First-principles data

sodium hexachloroniobate(V) (NaNbCl6), freestanding sheet; DFT-r2SCAN; mean electron effective mass 2.11 m_e
tetragonal SrZrO2Se (space group P4/mmm, No. 123); DFT-PBEsol; lowest optical phonon at the zone centre (negative if imaginary) -159.7 cm⁻¹; mean electronic relative permittivity 6.206; long-wavelength refractive index (mean over directions) 2.491; birefringence (extraordinary less ordinary index) 0.076